Task: estimate the r2SCAN meta-GGA result for cubic Ag1 In1 Li2 [F-43m] (remark: not checked against measurements).
Answer: squared Drude plasma energy 56.7 eV²